Calculated properties

Calculations on the (100) surface of SrCuZnGe2 in P4/nmm (8.6 Å film) with r2SCAN+SOC yield a work function of 3.8 eV.
With PET-OMat-S (machine-learned potential), we obtain for BaMnRhAsP in C2221 a shear modulus (Hill average) of 35.56 GPa, a Young's modulus (Hill average) of 87.39 GPa, a highest zone-centre vibration of the computed cell of 375.5 cm⁻¹, an energy of mixing from BaMnRhP2 and BaMnRhAs2 in the I-4m2 structure of 10.29 meV/atom, a Poisson's ratio (Hill average) of 0.229 and a longitudinal speed of sound in a polycrystal of 3.950 km/s.
With r²SCAN, we obtain for orthorhombic Rb2K2Zn2SiGe in Amm2, No. 38 a transverse speed of sound in a polycrystal of 1.629 km/s and an elastic Debye temperature of 169.9 K.
With r²SCAN, we obtain for Y3WHf3N8 in R-3m a volume of 13 Å³ per atom.